Simulation summary

formula, case, method, remark, base-10 logarithm of the TiN(100)-to-Si3N4 uptake rate ratio at 150 °C, base-10 logarithm of the TiN(100)-to-Si3N4 uptake rate ratio at 250 °C, base-10 logarithm of the TiN(100)-to-Si3N4 uptake rate ratio at 350 °C
"TiN(100) (bare) vs. a-Si3N4 (NH2: 4.3 nm⁻², NH: 4.3 nm⁻²)", "initial uptake of RuO4 after the inhibitor benzotriazole (100 Pa; a layer with a one-molecule gap in each cell wherever it stays), under 10 Pa of precursor", transition-state theory on r2SCAN+rVV10 (no better than guessing on published processes), "this method missed its lab check on sticking probabilities; first steps on ideal surfaces, not a film's selectivity; one patch of a glass that a learned potential made; the slab has a lower form; this approach missed its lab check on selectivity; uptake on Si3N4 may be too low; uptake on TiN(100) is rough", 1.6, 1.3, 1.1